First-principles data

Within r2SCAN+rVV10, LaMnAl6 (space group P4/mmm) (spins ferromagnetic) is found to have a DOS within ~0.4 eV of E_F of 0.360 states/eV per atom, a spin polarisation in the vicinity of the Fermi level of -35.03 % and a maximum site-projected spin moment of 3.059 μ_B.

Within TM, LaAu2Li2 (space group I4/mmm) (-1.6% biaxial strain in the (001) plane) is found to have a calculated energy gap of 0.00 eV.

MoGeO₂ (space group P3m1) was studied in HSE06, where its calculated energy gap equals 0.00 eV.

MoCo5Pt6 (space group Immm) was studied in SevenNet-l3i5 (machine-learned potential), where its G_VRH equals 80.99 GPa, its modulus of elasticity (Hill average) equals 215.7 GPa, its Poisson's ratio (Hill) equals 0.332, its longitudinal acoustic velocity (polycrystalline average) equals 4.534 km/s, its polycrystalline transverse sound velocity equals 2.276 km/s and its θ_D from the mean sound velocity equals 316.7 K.

Within PBEsol, Pt₃V₂ (space group I4/mmm) is found to have a DOS within ~0.2 eV of E_F of 0.670 states/eV per atom.

Within r²SCAN, V₃Ta₃Ti₂ (space group Immm) (same cell size and shape as Ti₂Ta₃Nb₃) is found to have an average nearest-neighbor distance of 2.788 Å and a V-site bond length averaged over the 8 nearest neighbours of 2.810 Å.

Sn₂Ni₄MgSr (space group R3̄m) was studied in SevenNet-l3i5 (machine-learned potential), where its B_0 equals 76 GPa.

Within PBEsol, NiLaO₃ (space group Imma) is found to have a DOS within ~0.2 eV of E_F of 0.362 states/eV per atom.